{"compound": "tetragonal AgIn3As2Te2", "space_group": "P-4m2", "method": "HSE06 with spin–orbit coupling", "electron mass in the lightest direction [m_e]": 0.044, "electron mass in the heaviest direction [m_e]": 0.051, "electron density of states mass [m_e]": 0.040, "effective density of conduction states at 300 K [per cm³]": 2e+17, "hole mass [m_e]": 0.38, "hole mass in the lightest direction [m_e]": 0.32}
{"compound": "La5V3O7Se6", "space_group": "Pmmn", "method": "HSE06", "electron mass in the lightest direction [m_e]": 8.2, "electron density of states mass [m_e]": 4.9, "effective density of conduction states at 300 K [per cm³]": 2.7e+20, "hole mass [m_e]": 12, "hole mass in the lightest direction [m_e]": 4.8, "hole density of states mass [m_e]": 4.2}
{"compound": "tetragonal Al2IrO6", "space_group": "P42/mnm", "method": "HSE06", "electron mass in the lightest direction [m_e]": 1.8, "electron mass in the heaviest direction [m_e]": 3.4, "electron density of states mass [m_e]": 3.6, "effective density of conduction states at 300 K [per cm³]": 1.7e+20, "hole mass [m_e]": 1.8, "hole density of states mass [m_e]": 3.2}
{"compound": "monoclinic Ru2O5", "space_group": "C2/c", "method": "HSE06", "electron mass in the lightest direction [m_e]": 0.37, "electron mass in the heaviest direction [m_e]": 1.5, "electron density of states mass [m_e]": 1.4, "effective density of conduction states at 300 K [per cm³]": 4.4e+19, "hole mass [m_e]": 2.5, "hole mass in the lightest direction [m_e]": 1.7}